Simulation summary

Hf4Ge2CN (space group P-3m1) by r2SCAN meta-GGA → density of states at the Fermi energy including spin-orbit interaction 0.36 per eV per atom